Simulation summary

compound & method & closest atomic contact across the interface [Å] & interfacial dipole shift [eV] \\
\hline
NdCd(110)/AlGaN$_2$(100) [wurtzite (11-20)] & r²SCAN+rVV10 & 2.33 & -1.06 \\
P-6m2 WN(10-10) on Fm-3m HgF2(111) & r²SCAN+rVV10 & 1.98 & -1.14 \\
Al(100)/orthorhombic SrZrO$_3$(010) & r²SCAN+rVV10 & 1.84 & 1.82 \\
Ta$_2$AlC(0001)/AlN(0001)A & r²SCAN+rVV10 & 2.07 & 0.0916 \\
Fe(110)/hexagonal BN(0001) & r²SCAN+rVV10 & 2.15 & 1.16 \\
TiSi$_2$(001) (Fddd)/CaO(100) & r²SCAN+rVV10 & 2.01 & 2.38 \\
hexagonal Co(0001)/ZnO(0001)A & r²SCAN+rVV10 & 1.91 & -0.341 \\
Al(100)/tetragonal GeO$_2$(100) & r²SCAN+rVV10 & 1.72 & -1.23 \\
LaRu$_2$(110)/cubic ZnS(110) & r²SCAN+rVV10 & 2.35 & -1.10 \\
Mo$_2$C(010)/hexagonal GaN(10-10) & r²SCAN+rVV10 & 2.00 & 0.346 \\
Mo$_2$C(101)/BAs(111)B, fit 2 & r²SCAN+rVV10 & 1.59 & -0.916 \\
PtCoO$_2$(0001)/rhombohedral Al$_2$O$_3$(0001) & r²SCAN+rVV10 & 2.34 & 2.83 \\